Calculated properties

formula  space group  case  theory  result
PrOs4Si2  Cmmm  -  r2SCAN  ρ 14.01 g cm⁻³; energy relative to competing phases 33 meV/atom; density of states at the Fermi level 0.55 per eV per atom
YAl3N4  P63mc  -  r²SCAN, for one domain at 0 K  magnitude of d33 along [001] 9.5 pC/N
IrAlSi6  R-3m  (10-17) surface  r2SCAN  WF 4.72 eV
Al2As4GaTl  Pmn21  -  HSE06  computed VBM–CBM gap 1.24 eV
BrCaCl4NaSn  Cm  -  r²SCAN+rVV10  bulk modulus B 19 GPa
Lu2O6W  P2/c  temperature: 300  Boltzmann equation in r²SCAN  r2SCAN direction-averaged lattice thermal conductivity κL at 300 K 5.24 W m⁻¹ K⁻¹; worst-direction phonon thermal conductivity kph at 300 K (Boltzmann transport, r2SCAN) 4.45 W m⁻¹ K⁻¹; ratio of maximum to minimum directional lattice thermal conductivity at 300 K from the Boltzmann transport equation with the r2SCAN functional 1.29; mean relative phonon linewidth at 300 K (r2SCAN) 1.9 %; relative coherence contribution to the lattice thermal conductivity at 300 K (BTE, r2SCAN) 9.19 %
Be4TeS3  I-42m  temperature: 300  r²SCAN+rVV10  c-axis lattice thermal conductivity at 300 K from the Boltzmann transport equation with r2SCAN 39.81 W m⁻¹ K⁻¹
Ca2N2Zr  P-3m1  -  r2SCAN  volume 17.4 Å³ per atom